DFT results

HgGa4P4Se (space group R3m, #160)
functional: HSE06
calculated minimum direct band gap: 1.656 eV